{"formula": "SnPbSe2", "sg": "P4/mmm", "xc": "PBE", "ρ_calc [g/cm3]": 6.961, "mean NN distance [angstrom]": 3.067, "unit cell dimension a [angstrom]": 4.338, "unit cell dimension c [angstrom]": 6.135, "mean distance d_avg of the 6 nearest atoms from the Sn site [angstrom]": 3.067}
{"formula": "Cd1 Cl4 Zn1", "case": "free-standing 2D crystal, strained +0.5% along both in-plane axes", "xc": "PW91", "computed band-gap energy [eV]": 3.98}
{"formula": "Co3 Fe5 Pt2", "sg": "#166", "xc": "EAM (force field)", "lowest optical phonon frequency at Γ (imaginary shown as negative) [1/cm]": 92.06}
{"formula": "Zn2Sc2O5", "sg": "P63/mmc", "case": "-2.25% biaxial strain in the (11-20) plane, other dimensions held", "xc": "PBE", "mean NN distance [angstrom]": 1.980, "minimum first-shell coordination distance d_min of Zn [angstrom]": 1.951, "maximum distance from Zn to its first-shell neighbors [angstrom]": 2.020}
{"formula": "Mo1 S3 Se1 Ta1", "sg": "#156", "case": "(0001) in-plane biaxial strain of +3%", "xc": "rev-vdW-DF2", "volume [Å³ per atom]": 20.4}
{"formula": "Cu1 In3", "sg": "#166", "xc": "PBE", "N(E) within ~0.2 eV of E_F [states/eV per atom]": 0.371}
{"formula": "Ge3 O8 Sn1", "sg": "#12", "case": "(001) biaxial strain, ε_∥ = +1%, ε_⊥ = 0", "xc": "r2SCAN", "computed min. direct gap [eV]": 1.218}
{"formula": "cubic perovskite CsPbI₃", "xc": "GW (G0W0 from LDA)", "computed band-gap energy [eV]": 2.24}
{"formula": "Hf1 S4 V1", "case": "free-standing 2D crystal, uniaxially strained in-plane by +0.8%, normal to a shortest lattice vector", "xc": "LDA", "N(E) within ~0.2 eV of E_F [states/eV per atom]": 0.542, "electron spin polarization in an energy window around E_F [%]": 58.04, "highest spin moment of any atom [Bohr magnetons]": 0.799}
{"formula": "As4 Ga5 P1", "sg": "#160", "xc": "PBE0", "computed min. direct gap [eV]": 2.116, "experimental value": "GaP0.2As0.8 (alloy, F-43m): band gap 1.65 eV (300 K, direct, electroreflectance)"}
{"formula": "Ni3 Sn1", "sg": "#166", "case": "lattice parameters set to Ni₃Fe values", "xc": "LDA", "magnetic moment per atom [μB/atom]": 0.14}
{"formula": "Nb1 P1", "sg": "#109", "xc": "PBEsol", "unit cell dimension a [angstrom]": 3.319, "unit cell dimension c [angstrom]": 11.28, "ρ_calc [g/cm3]": 6.620, "mean NN distance [angstrom]": 2.518, "minimum first-shell coordination distance d_min of P [angstrom]": 2.518, "maximum distance from P to its first-shell neighbors [angstrom]": 2.523, "experimental value": "a = 3.325, c = 11.38 Å (Nb1 P1 type, room-temperature phase), density 6.5 g/cm³ (tetragonal, 298 K)"}